Simulation summary

## BaGe2O5 (Cmce)
HSE06 hybrid DFT results
volume: 12.3 Å³/atom

## In2MgCa2As2Te2 (P6_3/mmc, hexagonal)
r2SCAN+rVV10 results
volume: 27.5 Å³/atom

## GaHgS2Cl (I-4, tetragonal)
r2SCAN+rVV10 results
volume: 24.6 Å³/atom

## Sc8Si4S5 (C2/m, monoclinic)
r2SCAN meta-GGA results
volume: 21.1 Å³/atom

## Al2Cu2O5 (Pna2_1, orthorhombic)
r2SCAN+U results
volume: 9.3 Å³/atom

## Rh2Ni4FeMn (P4/mmm, tetragonal)
r2SCAN meta-GGA results
volume: 12.0 Å³/atom

## Sc3Rb3PoSe5 (Cm, monoclinic)
r2SCAN meta-GGA results
volume: 29.1 Å³/atom

## WCsS3 (Immm, orthorhombic)
r2SCAN+rVV10 results
volume: 30.9 Å³/atom